formula	symmetry	method	energy separation ΔE to the next valence band [eV]
Ba3Lu2O5Se	P4/mmm	DFT (r2SCAN)	0.00
CsKTiS3	C2/c	r2SCAN+rVV10	0.20
C₁₉H₁₃BrO₂	P2₁, no. 4	r2SCAN+rVV10	0.00
La₅O₁₀Te₂Cl₃	C2/m, no. 12	DFT (r2SCAN)	0.06